DFT results

HSE06 on r²SCAN geometries gives a Ga atom (neighbours O at 1.81, 1.82, 1.86 and 1.88 Å; nearest metal Zn at 2.87 Å; 4.73 Å from the defect) at an O vacancy holding one H (charge 0; as H on metal; the missing O was bonded to 1 Ga and 2 Zn; nearest metals Ga at 1.8 Å, Zn at 1.9 Å, Zn at 1.9 Å, Zn at 3.2 Å and Zn at 3.3 Å) in a-Ga-Zn-O (cation ratio Ga:Zn = 1:5) (remark: not checked against measurements; a learned potential made the glass; it may ionize in a larger cell; this method's Ga and In couplings were 30 to 70% too small in two measured radicals; the isotropic part lacks core polarization; this form is never the stable one in HSE06) an isotropic hyperfine coupling a_iso of gallium-69 of 40.3 MHz, a smallest-magnitude ⁶⁹Ga A-tensor principal value of 38.5 MHz, a gallium-69 principal hyperfine parameter A of intermediate magnitude of 39.0 MHz and a principal ⁶⁹Ga hyperfine coupling constant of largest magnitude of 43.3 MHz.